Simulation summary

Q: What does r²SCAN give for Ba4Hf3O10 (space group I4/mmm)?
A: The formation energy is -3.56 eV per atom.